Compound	Space group	Case	Theory	Result
NaW2SbO8	P1	-	DFT (r2SCAN)	atomic volume 13.7 A^3/atom
HfOBr2	Imm2	-	DFT (r2SCAN)	atomic volume 25.7 A^3/atom
CsLu(SeO3)I2	P21/m	-	hybrid DFT (HSE06)	atomic volume 29.1 A^3/atom
Rb2Cu2TiSe4	P42/mcm	-	MPB, on r²SCAN+rVV10 with the gap of HSE06	minimum center-to-center spacing of two waveguides at a wavelength of 1310 nm 1398 nm
InGaSe3	Cm	wavelength: 850, thickness: 800, diameter: 10, bias: 2.8, gap: HSE06, bands: hse06	AMSET (on HSE06's bands)	photodiode electron mobility μn 234.2 cm2/V·s; hole mobility in the photodiode 18.2 cm2/V·s
Ti3Cu	Pm-3n	-	DFT (r2SCAN)	modulus of elasticity in shear 55 GPa; elastic modulus 145 GPa
ScZrC2	R-3m	spin-orbit: if heavy	isotropic Eliashberg theory in r²SCAN	r2SCAN superconducting transition temperature from isotropic Eliashberg theory including any spin-orbit correction 1.8 K
Ni2Be3Si	R-3m	-	DFT (r2SCAN)	magnetic moment 0.00 μ_B/atom
BeTe	P42/mnm	-	DFT (r2SCAN)	enthalpy of formation -0.40 eV/atom
CaCdZnSb2	P3m1	temperature: 300	Boltzmann equation in r²SCAN	κl,avg (300 K, phonon BTE, r2SCAN) 1.25 W/mK; lowest directional κL at 300 K (r2SCAN, phonon BTE) 0.61 W/mK; r2SCAN Boltzmann-transport lattice thermal conductivity anisotropy (highest/lowest direction) at 300 K 2.56; mean phonon Γ/ω at 300 K (r2SCAN BTE) 6.63 %; fraction of the phonon thermal conductivity carried by interband tunneling at 300 K (r2SCAN BTE) 13.27 %
Li6Zn2In4Ga8Se12S5	P-3m1	-	r²SCAN+rVV10	atomic volume 22.9 A^3/atom
ZnGaON	P3m1	-	HSEsol	magnetic moment 0.00 μ_B/atom